rev-vdW-DF2 on r²SCAN+rVV10 geometries run on low-density amorphous SiO2, one H2O molecule, at one cell's bottleneck, centred 3.02 Å from the nearest atom of the undisturbed glass, closest contact H to O 2.19 Å (remark: not checked against measurements; the glass is a bond-switching model; what the saddle joins is unconfirmed; a lower path may be missing; the top is approximate, as no saddle converged) finished: permeation energy barrier ΔE_perm (top of the easiest pathway through the glass, with the free gas as zero) = -0.22 eV, diffusion energy barrier ΔE_diff (top of the easiest pathway through the glass, with the lowest-energy site as zero) = 0.18 eV